DFT results

compound, space group, case, method, remark, result
WF6 on bare low-quartz SiO2(0001) with siloxane bridges, -, "intact molecule, surface coverage 0.70 nm^-2", r²SCAN+rVV10, not checked against measurements, "electronic adsorption energy ΔE_ads, exothermic negative -0.29 eV"
zinc-blende BN, -, "antisite N on the B sublattice, charge state +2", DFT (r2SCAN), such values missed their lab check, "initial-state chemical shift of the nitrogen 1s binding energy for one atom 0.0 Å from the centre of the defect, referenced to the perfect lattice 9.20 eV; initial-state N 1s core-level binding-energy shift relative to the perfect crystal, averaged over 4 atoms 1.5 Å from the defect center 3.89 eV"
the gas-phase dissociative ionization e⁻ + InH2(OH) → InH2 + OH⁺ + 2 e⁻, -, -, ωB97M-V//ωB97X-D3(BJ), not checked against measurements, 0 K thermochemical threshold energy 16.90 eV
SiCl2* on Ru(0001), -, -, RPBE//rev-vdW-DF2, the same calculation in rev-vdW-DF2 missed its lab check on binding energies, adsorption free energy in the harmonic approximation at 200 °C and 10 Pa -1.19 eV; adsorption free energy in the harmonic approximation at 300 °C and 10 Pa -0.93 eV; adsorption free energy in the harmonic approximation at 400 °C and 10 Pa -0.68 eV
dissociation of adsorbed CH3C(N)NC(CH2)O into adsorbed CH3C(N)NC(CH)O and H on Cu(111), -, -, rev-vdW-DF2, this method missed its lab check, "intrinsic activation energy of the surface step, from the adsorbed reactant 1.34 eV"
gas-phase ligand exchange Si(CH3)3(N(CH3)2) + Al(CH3)3 → Si(CH3)4 + Al(N(CH3)2)(CH3)2, -, -, r²SCAN-D4//ωB97X-D3(BJ), not checked against measurements, ΔH‡(298 K) relative to separated reactants on the singlet surface 54.7 kJ mol⁻¹
dissociation of adsorbed CHCCHCHCHO into adsorbed CHCCHCHCO and H on Mo(110), -, -, RPBE//rev-vdW-DF2, -, "intrinsic activation energy of the surface step, from the adsorbed reactant 0.29 eV; ETS − E(gas-phase reactant) -4.11 eV"
"aqueous conversion of [Co(C4H4O4)(H2O)5] (octahedral, quartet, ligand bound by 1 carboxyl O) to [Co(C4H4O4)(H2O)4] (octahedral, quartet, ligand bound by 2 carboxyl O)", -, "balanced by liquid water; ligand, in any protonation state: succinate", ωB97M-V/SMD//B3LYP-D4 with no outer waters, not checked against measurements, ΔG° at 25 °C 7.2 kJ mol⁻¹
regular aluminum-oxygen bond near the interface of amorphous Al2O3 on amorphous In3GaZn2O8, -, "0.1 Å into the amorphous In3GaZn2O8 from interface 1, total charge 0, reaction: Al-O + H2 → Al-H + H-O", DFT (r2SCAN), one path at one site in one model; not checked against measurements, activation energy of the forward reaction 2.20 eV; reverse barrier 0.97 eV; ΔE_rxn 1.22 eV
"Pca2₁ Hf0.5Zr0.5O2 with 6.25% Gd on cation sites, compensated by vacancies on 1.56% of O sites", -, "(001) film, -2% biaxial strain, Hf15Zr15Gd2O63 SQS cell, homogeneous polarization switching via the tetragonal phase", DFT (LDA), not checked against measurements, "polarization reversal barrier 37.2 meV per formula unit; reaction energy of polarization switching, E_final − E_initial, without dopant rearrangement 21.5 meV per formula unit; spontaneous polarization Ps (half the switched charge along c) 55.1 μC/cm²"
gas-phase dissociative ionization e⁻ + SiMe2(NHMe) → SiMe2 + NHMe⁺ (rearranged) + 2 e⁻, -, -, CCSD(T)//ωB97X-D3(BJ), not checked against measurements, 0 K thermochemical threshold energy 9.10 eV
gaseous SiClI3, -, name: chlorotriiodosilane, binary-encounter-Bethe (BEB) theory on Hartree-Fock orbitals with an ωB97M-V threshold, not checked against measurements, total ionization cross section at an incident electron energy of 70 eV 20.2 Å²; total ionization cross section at an incident electron energy of 100 eV 18.6 Å²; total ionization cross section at an incident electron energy of 200 eV 13.7 Å²; total ionization cross section at an incident electron energy of 500 eV 7.52 Å²; total ionization cross section at an incident electron energy of 1000 eV 4.44 Å²
gas-phase reaction Mo(MeCp)(CO)(NO) + HOSiH2OSiH2OH → MoH(OSiH2OSiH2OH)(MeCp)(CO)(NO), -, second reactant: a molecular model of a pair of neighbouring silanols; surface modeled: silica, PW6B95-D3(BJ)//ωB97X-D3(BJ), not checked against measurements, ΔrH(298 K) -127.2 kJ mol⁻¹
Ti2N, P42/mnm, "dissolved Li, rich limits set by the pure elements or spontaneous vacancies, ignoring other compounds", PBEsol on r²SCAN geometries, the same calculation in r2SCAN missed its lab check, "equilibrium Ea for Ti-vacancy-assisted diffusion from the ground-state site, Ti-rich 6.13 eV; activation energy for Ti-vacancy-mediated diffusion at equilibrium under N-rich conditions, referenced to the most stable site 3.92 eV"
4H-SiC, -, "antisite C on the Si sublattice adjacent to the H interstitial, 4H polytype, charge 0, spin 1/2, on the hexagonal site of Si, about Cs symmetry, nucleus: Si with 4 C at 1.88 to 1.90 Å, 2.62 Å from the atom with the most spin, mean of 2 alike", PBEsol on HSE06 geometries, the isotropic part lacks core polarization, isotropic hyperfine interaction with the ²⁹Si nucleus -59.3 MHz; anisotropic ²⁹Si hyperfine constant b (A∥ = a + 2b) -3.13 MHz
Co2YB2, #139, "J ⟂ [1-10] within the (110) surface plane, single crystal, Fuchs-Sondheimer-type diffuse surfaces with p = 0", r²SCAN + a Boltzmann size-effect model, not checked against measurements; its bulk resistivity comes from a calculation that missed its lab check, resistivity at 295 K for a film thickness of 5 nm 20.3 micro-ohm cm; resistivity at 295 K for a film thickness of 10 nm 15.0 micro-ohm cm; resistivity at 295 K for a film thickness of 20 nm 12.1 micro-ohm cm
A15 GaMo3, #223, crystal structure from r2SCAN, HSE06 + Boltzmann transport with a constant mean free path, not checked against measurements, "transverse ordinary magnetoresistance Δρ/ρ0 (three-axis mean, B × mean free path = 100 T·nm) 1.5 %; transverse ordinary magnetoresistance Δρ/ρ0 (three-axis mean, B × mean free path = 1000 T·nm) 31 %; orbital magnetoresistance with field parallel to current (average of three axes, B times mean free path = 100 T nm) 0.22 %; orbital magnetoresistance with field parallel to current (average of three axes, B times mean free path = 1000 T nm) 2.7 %"
Si-rich a-SiN:H (13% H) containing one added Mo atom, -, "charge state +1, EF at midgap, averaged over the lowest-energy site of each cell", r²SCAN+rVV10 on r²SCAN geometries, not checked against measurements; the glass is a bond-switching model, solution energy relative to bulk Mo 2.48 eV; incorporation energy relative to an isolated Mo atom -3.51 eV
"aqueous conversion of [TaO(OH)4(H2O)]⁻ (octahedral, singlet) to [Ta(OH)6]⁻ (octahedral, singlet)", -, balanced with H2O(l), ωB97M-V/SMD//B3LYP-D4 with 12 explicit outer waters and a learned potential's vibrations, not checked against measurements; unsure by about 10 kJ/mol, ΔG° at 25 °C 18.0 kJ mol⁻¹
α-AlF3(01-12) at its fivefold site, -, "reaction Al(hfac)* + 2 F* → Al vacancy + AlF2(hfac)(g) at a top Al atom (originally bonded to 5 F), 1.92 nm² cell", rev-vdW-DF2//r²SCAN+rVV10, not checked against measurements, energy change on desorption of the etch product 4.82 eV
adsorbed layer of NO on Si-terminated C54-TiSi2(111), -, supercell area of 1.36 nm², optB88-vdW//rev-vdW-DF2, not checked against measurements; the surface itself rearranges; at best metastable in rev-vdW-DF2; a structure isn't fully relaxed, mean adsorption energy per adsorbate at 10.3 per nm² (negative values mean binding) -2.16 eV
gas-phase reaction MoO2Br2 + Si(OH)(CH3)(OSiH3)2 → MoO2(OSi(CH3)(OSiH3)2)Br + HBr, -, second reactant: a molecular model of a silanol beside a methyl; surface modeled: a low-k organosilicate, PBE0-D3(BJ)//ωB97X-D3(BJ), not checked against measurements, ΔrH(298 K) 0.3 kJ mol⁻¹
amorphous In-Ga-Zn oxide (In:Ga:Zn = 2:1:3), -, "O atom (neighbours Zn at 1.91 Å (which has 4 O), Zn at 1.97 Å (4 O), Zn at 2.01 Å (4 O), Ga at 2.15 Å (5 O); 2.49 Å from the defect) at interstitial H (charge 0; as H on metal; nearest metals Zn at 1.7 Å, In at 2.0 Å, Zn at 2.8 Å, Zn at 2.9 Å and Zn at 3.0 Å)", HSE06 on r²SCAN geometries, a learned potential made the glass; the structure isn't a minimum in HSE06; this form is never the stable one in HSE06, s-projected atomic spin population (PAW sphere) 0.003 electrons; p-orbital spin population in the atom's PAW sphere 0.085 electrons
Ge4Se3S, P-1, "C on S's site, an ordered alloy, with the pure elements as reservoirs", hybrid DFT (HSE06), not checked against measurements, formation energy with the Fermi level at midgap 3.32 eV; most stable charge state with the Fermi level at midgap -2 e; defect formation energy of the 0 charge state for EF at the valence band edge 4.12 eV; defect formation energy of the -1 charge state for EF at the valence band edge 4.41 eV; defect formation energy of the -2 charge state for EF at the valence band edge 4.79 eV